Task: estimate the EAM (force field) result for the (110) surface of Ag7Cu3 in P4mm (4.0 Å film).
Answer: surface energy 1.12 J/m²

Q: What does r2SCAN give for the (001) surface of Nb4InTe4Se4 in F-43m (16.5 Å film)?
A: The surface energy is 0.18 J/m².

Q: What does HSE03 give for the (100) surface of Ca2In2Bi3 in C2/m (8.1 Å film) (remark: doubtful: it includes the strain energy of another functional's geometry)?
A: The surface energy is 0.46 J/m².

Task: estimate the WC result for the (10-10) surface of Mg7In2 in P-31m (9.5 Å film).
Answer: surface energy 0.76 J/m²

Task: estimate the r2SCAN result for the (100) surface of CaRhCoP2 in I-4m2 (5.8 Å film) (remark: doubtful: it includes the strain energy of another functional's geometry).
Answer: surface energy 1.35 J/m²

Q: What does PBEsol give for the (11-20) surface of YNi2In in R-3m (8.8 Å film)?
A: The surface energy is 1.51 J/m².

Task: estimate the r2SCAN+SOC result for the (100) surface of TiGeO4 in I-4m2 (3.7 Å film) (remark: doubtful: it includes the strain energy of another functional's geometry).
Answer: surface energy 0.75 J/m²

Q: What does EAM (force field) give for the (010) surface of Fe2CoNi3 in Cmmm (10.4 Å film)?
A: The surface energy is 1.78 J/m².